DFT results

1. Mo4SSe7 (space group Pm): PBE+D3(BJ) volume 19.4 Å³/atom
2. MgCdAsCl (space group P-6m2): HSEsol theoretical band gap Eg 0.49 eV
3. BaPbTiSnO6 (space group #39): GGA-PBE (remark: doubtful) hole effective mass mh* harmonically averaged over directions 1.251 m₀
4. Li2Pt7Pd7 (space group Cm), +1.6% biaxial strain in the (010) plane: AM05 density of electronic states g(E) within roughly 0.4 eV on either side of the Fermi level 1.114 states/eV per atom
5. Mo2S3Se, 2D sheet, biaxial in-plane strain ε = +0.5%: GGA-PBE (remark: doubtful) ionization potential (IP) 5.97 eV
6. In4AlBN6 (space group #156): GGA-PBEsol lattice parameter a 3.352 Å, lattice constant c 16.08 Å, mass per unit volume 6.164 g cm⁻³, average nearest-neighbor distance 1.946 Å
7. WS2, 2D sheet, biaxial in-plane strain ε = +1.5%: rVV10 theoretical Eg^dir 1.599 eV
8. LiCoF4 (space group #14), -1% uniaxial deformation along [010]: GGA-PBE magnetic moment 0.00 μ_B/atom
9. In2AlP2Sb (space group I-4m2), +1.5% biaxial strain in the (001) plane: DFT-LDA energy difference ΔE with respect to the unstrained lattice 3.119 meV/atom, mean biaxial stress (tension positive) 1.258 GPa
10. In7PAs6 (space group R3), +3% biaxial strain in the (11-20) plane: GFN1-xTB (tight binding) energy difference ΔE with respect to the unstrained lattice 11.20 meV/atom, mean biaxial stress (tension positive) 2.206 GPa
11. PbCd4S5 (space group #12): SevenNet-l3i5 (machine-learned potential) (remark: without LO-TO splitting) highest-frequency Γ mode without LO–TO splitting 250 cm⁻¹
12. W3MoIr2Cu2 (space group Pm), -3% biaxial strain in the (010) plane: r²SCAN volume 13.8 Å³/atom
13. SrCo3O4 (space group Pm-3m): HSE theoretical band gap Eg 0.00 eV
14. InAu2Sn (space group F-43m): MACE-MPA-0 (machine-learned potential) elastic stiffness c11 55.89 GPa, elastic stiffness c12 77.28 GPa, elastic stiffness c44 -12.54 GPa
15. AlBNP (space group #187), lattice parameters set to AlBNAs values: HSE theoretical Eg^dir 0.862 eV
16. Ge2HfN4 (space group #6): GGA-PBE electron effective mass 0.30 m₀